First-principles data

At the r2SCAN+rVV10 level, Ca3Al2Sb4 (C2/c) shows a 11 component of the elastic stiffness tensor in Voigt notation of 85.2 GPa, a 12 component of the elastic stiffness tensor in Voigt notation of 23.9 GPa, a 13 component of the elastic stiffness tensor in Voigt notation of 27.7 GPa, a 22 component of the elastic stiffness tensor in Voigt notation of 100 GPa, a 23 component of the elastic stiffness tensor in Voigt notation of 24.6 GPa and a 33 component of the elastic stiffness tensor in Voigt notation of 57.7 GPa.
At the r2SCAN level, Ca2In5Zn3 (Ibam, No. 72) shows a 3d orbital population per Zn atom (occupied states) of 10, a centre of gravity of the occupied Zn 3d states with respect to the Fermi energy of -7.62 eV, a 5s orbital population per In atom (occupied states) of 1.3, a centre of gravity of the occupied In 5s states with respect to the Fermi energy of -5.78 eV, a 5p orbital population per In atom (occupied states) of 2.8 and a centre of gravity of the occupied In 5p states with respect to the Fermi energy of -2.82 eV.
At the r2SCAN level, Al3FeGe2Y3 (P-62m, No. 189) (remark: metallic, and in good metals electrons carry most of the heat) shows a bulk/shear modulus ratio of 1.26, a longitudinal wave velocity of 5.98 km s⁻¹, a shear sound velocity of 3.72 km s⁻¹, an average sound velocity of 4.10 km s⁻¹, a θD of 453 K and a κL,min of 1.0 W/m-K.
According to r2SCAN, NbPtGa (F-43m) has a splitting of the top two valence bands of 0.00 eV.
According to r2SCAN, HfIr2Ru (P4/mmm, No. 123) has a computed band gap Eg of 0.00 eV.
At the r2SCAN+U level, RbSrPu2I8 (P2/m) shows a computed band gap Eg of 0.00 eV.
At the r2SCAN level, 121Sb Mössbauer spectroscopy of AsCaO6Sb (P-31c, No. 163) shows a Sb Mössbauer isomer shift with respect to InSb of 7.95 mm/s, a Sb quadrupole interaction eQV_zz of -2.57 mm/s, a Sb-site Vzz of 5.86 ×10²¹ V/m² and an EFG asymmetry parameter η at the Sb site of 0.00.
According to r2SCAN, BiNbO4 (I41/a) has an electron effective mass of 1.20 m₀.
According to r2SCAN+rVV10, plutonium bismuthide (PuBi) (Fm-3m, No. 225) has a g(EF) of 0.50 per eV per atom.
At the r2SCAN level, ZrPdAgIn (F-43m) shows a Zr 4d partial density of states at the Fermi level per eV per Zr atom of 0.85, a Pd 4d partial density of states at the Fermi level per eV per Pd atom of 0.17, an Ag 4d partial density of states at the Fermi level per eV per Ag atom of 0.077, an In 5s partial density of states at the Fermi level per eV per In atom of 0.014 and an In 5p partial density of states at the Fermi level per eV per In atom of 0.26.
At the r2SCAN+rVV10 level, Se4VZr (C2/m, No. 12) shows a Js of 0.093 T and a Fermi-level spin polarization of 50 %.
At the r2SCAN+rVV10 level, Al2As3In (Cc, No. 9) shows a 11 component of the elastic stiffness tensor in Voigt notation of 131 GPa, a 12 component of the elastic stiffness tensor in Voigt notation of 45.9 GPa, a 13 component of the elastic stiffness tensor in Voigt notation of 37.4 GPa, a 22 component of the elastic stiffness tensor in Voigt notation of 131 GPa, a 23 component of the elastic stiffness tensor in Voigt notation of 37.4 GPa and a 33 component of the elastic stiffness tensor in Voigt notation of 139 GPa.
At the r2SCAN level, LuCo5P3 (Pnma) shows a Lu 5d partial density of states at the Fermi level per eV per Lu atom of 0.22, a Lu 4f partial density of states at the Fermi level per eV per Lu atom of 0.003, a Co 3d partial density of states at the Fermi level per eV per Co atom of 0.41 and a P 3p partial density of states at the Fermi level per eV per P atom of 0.097.
At the r2SCAN level, Rh12GaB6 (Im-3) shows a Rh-site Vzz of -3.88 ×10²¹ V/m², an EFG asymmetry parameter η at the Rh site of 0.06, a Ga-site Vzz of 0.00 ×10²¹ V/m², a B-site Vzz of -0.42 ×10²¹ V/m², an EFG asymmetry parameter η at the B site of 0.87 and an abs(CQ) for B of 0.409 MHz.
According to r2SCAN, HfMg5Pd4 (P4/mmm, No. 123) has a mean atomic volume of 16.9 Å^3/atom.
According to r2SCAN, Ca3Co2Ga9 (Immm, No. 71) has a ΔEf of -0.39 eV atom⁻¹.